non-crystalline InGaZnO4, O atom (bonded to 2 Ga and 2 Zn; to 2 Ga and 1 Zn without the defect; 3.88 Å from the defect) at interstitial H (charge -1; as H on metal; nearest metals Ga at 1.6 Å, Zn at 2.0 Å, Ga at 2.8 Å, In at 3.0 Å and Ga at 3.3 Å) by r2SCAN (remark: not checked against measurements; a learned potential made the glass; usually not the lowest form at this charge; includes a lasting rearrangement of the glass; without the cell's charged background, about 0.2 eV higher per unit of positive charge; with the core hole its sign may differ) -> initial-state O 1s core-level shift (CLS) from the mean O binding energy in the defect-free film -0.38 eV, O 1s binding energy shift without final-state effects, relative to the same atom in the absence of the defect 0.43 eV